Simulation summary

formula	symmetry	case	method	remark	result
amorphous oxide of In and Zn in the atomic ratio 1:3	-	Zn atom (bonded to 4 O; 2.75 Å from the defect) at an O vacancy holding one H (charge -1; as H on metal; the missing O was bonded to 3 In and 1 Zn; nearest metals In at 1.6 Å, In at 2.0 Å, Zn at 2.3 Å, In at 2.7 Å and In at 3.6 Å)	r2SCAN	such values missed their lab check; a learned potential made the glass; it may ionize in a larger cell; metals trap two of the electrons, and in HSE06 such forms are almost never as stable as charge +1	⁶⁷Zn quadrupolar coupling constant C_Q 31.9 MHz; quadrupolar asymmetry parameter ηQ 0.27
rhombohedral lanthanum aluminate	-	substitutional Sr on the La site (Sr_La), total magnetization (μB): 1 for q = 0, 0 for q = -1	HSE06	from an extrapolated curve; such barriers missed their lab check, and real ones can be far lower	ΔEb for hole capture, q = -1 (classical, from potential energy curves along the configuration coordinate) 0.11 eV; Marcus hole-capture barrier, q = -1 0.12 eV
wurtzite GaN	P63mc	Sn on Ga's site next to interstitial H, net spin 0 μB at charge +2 and 1 μB at charge +1, in a metastable form at charge +2	HISS + one-dimensional multiphonon theory with HSE06 coupling	one charge is never the lowest (negative U); the pair isn't bound at some charges; one vibration describes it poorly; from an extrapolated curve; other routes probably dominate; such values missed their lab check badly, and real capture can be far faster	σn (direct multiphonon, 300 K, q = +2) 3.3e-14 cm²
cubic Sc2O3	Ia-3	Br on O's site	HSE06	an unsure finite-size correction; the carriers may be the host's own; a charge may not be stable; the host's gap may be too narrow; this method missed its lab check	(5+/3+) CTL above the VBM 0.52 eV; (5+/3+) CTL below the CBM 5.20 eV
zinc blende gallium arsenide	F-43m, #216	substitutional W on the Ga site (W_Ga), uncharged, spin moment 1 μB per defect, 1e20 defects per cm³, 300 K, single-mode relaxation time approximation	HSE06 (partly with r2SCAN force constants) + T-matrix and Boltzmann transport	the same calculation in r2SCAN missed its lab check; leaves out scattering by the defect's spin or reorientation; from a small supercell, whose images affect the defect strongly; the force constants are rough	phonon frequency at 50% cumulative lattice thermal conductivity 1.5 THz; mean free path below which phonons carry 50% of the heat 170 nm
β-gallium oxide	C2/m, #12	Be-Ti pair (Be_Ga–Ti_Ga), charge 0, on the Ga site with 4 O at 1.84 to 1.87 Å and the Ga site with 6 O at 1.94 to 2.08 Å, atom: Be with 4 O at 1.61 to 1.87 Å, part of the defect	HSE06 ΔSCF on r2SCAN geometries	such values missed their lab check, which had only other elements	Be 1s core-level binding energy shift relative to substitutional Be on the Ga site in charge state -1 0.61 eV
SiO2 (amorphous, surface OH: 4.1 nm⁻²)	-	band of the O-H stretch of hydrogen-bonded OH bonded to Si (the higher in wavenumber of 2 such; one mode per cell) at the reacting site before the step O-H* + SiMe3(OMe) → O-SiMe2(OMe)* + CH4, 1.5 nm² per periodic cell	rev-vdW-DF2	not checked against measurements; one small patch, and a learned potential made the glass	out-of-plane IR intensity per cell 0.0 km/mol
slab of Si(111) whose top-layer atoms are each capped with one H	-	etch step (*Si)3Si• + IF5(g) → (*Si)3SiF + IF4(g) (the dangling bond taking F from IF5), A_cell = 1.15 nm²	rev-vdW-DF2//r2SCAN+rVV10	not checked against measurements	reactant adsorption energy (negative if bound) -0.55 eV; ΔE (separated reactants → separated products) -1.92 eV
diffusion of the pair of substitutional S and a vacancy on Si sites along the (103)[010] symmetric tilt grain boundary in C11b MoSi2	-	-	PBEsol	not checked against measurements	E_segr vs the same defect in bulk MoSi2 (<0 = bound) -1.32 eV
the gas-phase dissociation YCl2(OtBu) → YCl(OtBu) + Cl	-	-	ωB97M-V//ωB97X-D3(BJ)	not checked against measurements	dissociation energy at 0 K 5.37 eV
amorphous Ga-Zn oxide (Ga:Zn = 5:1)	-	Ga atom (neighbours O at 1.82, 1.87, 1.94 and 1.97 Å; nearest metal Ga at 2.84 Å; 1.64 Å from the defect) at an O vacancy with one H 2.3 Å away (charge 0; as H on metal; the missing O was bonded to 3 Ga; the metals nearest to the vacant site are Ga at 1.6 Å, Ga at 1.7 Å, Ga at 1.9 Å, Zn at 3.2 Å and Ga at 3.3 Å)	HSE06 on r2SCAN geometries	not checked against measurements; a learned potential made the glass; this method's Ga and In couplings were 30 to 70% too small in two measured radicals; the isotropic part lacks core polarization; this form is never the stable one in HSE06	Fermi contact term of the ⁶⁹Ga nucleus 671 MHz; principal value of A(⁶⁹Ga) with the smallest magnitude 639 MHz; principal ⁶⁹Ga hyperfine coupling constant of intermediate magnitude 642 MHz; largest-magnitude principal value of the ⁶⁹Ga hyperfine tensor 730 MHz
Al-precovered Ru(0001) slab (13.2 Al atoms/nm²) with adsorbed Ru(acac)3	-	1.59 nm² cell, acac: acetylacetonate	RPBE//rev-vdW-DF2	the same calculation in rev-vdW-DF2 missed its lab check on clean surfaces; the surface itself rearranges; the search may have missed a lower arrangement of the layer	adsorption energy (negative values indicate binding) 1.16 eV; E_ads − E_ads(clean surface), positive if weaker 0.11 eV